First-principles data

r²SCAN gives calcium on the strontium site in Sr₂Al₃Sn [R3̄m, #166] (1-in-8 replacement) an a of 5.778 Å, a c lattice constant of 15.23 Å, a mean dopant–neighbour distance over the 16 closest atoms of 3.496 Å and a volumetric strain based on volume per atom of -1.053 %.
r²SCAN predicts that Ta₃Mo₂Rh [P4/mmm, #123] has a density of states within about 0.4 eV of the Fermi energy of 0.605 states/eV per atom.
PET-OMat-S (machine-learned potential) predicts that germanium on the tin site (site 2 of 2) in Ti₂Sn₃Se₁₀ [P1̄, #2] (1-in-6 replacement) (remark: doubtful: it includes the strain energy of another functional's geometry) has a substitution energy E_sub of 0.56 eV.
r²SCAN gives PtNi₂Cu₃ (112̄0) [P3m1, #156] (6.5 Å thick layer) (remark: doubtful) a work function of 4.63 eV.
r²SCAN+SOC predicts that the (010) surface of Pd8Ga2Ge [Immm] (10.5 Å film) (remark: doubtful: it includes the strain energy of another functional's geometry) has a γ_surf of 1.40 J/m2.
rVV10 predicts that Sr₂YSbO₆ (112̄0) [R3̄, #148] (11.7 Å thick layer) has an ionization energy of 5.85 eV.
GGA-PBEsol predicts that NiCu₅ (010) [Amm2, #38] (3.8 Å thick layer) has a magnetic moment of 0.06 μB/atom.
GGA-PBEsol predicts that aluminum on the iron site (next to 4 Fe and 8 Mn) in Mn₅Fe₃ [Cmmm, #65] (1-in-12 replacement) (remark: doubtful) has a density of states within about 0.4 eV of the Fermi energy of 1.138 states/eV per atom, a spin polarisation in the vicinity of the Fermi level of -7.99 %, a net μ_spin per cell of 2.717 Bohr magnetons and a largest local magnetic moment (spin contribution) of 1.666 Bohr magnetons.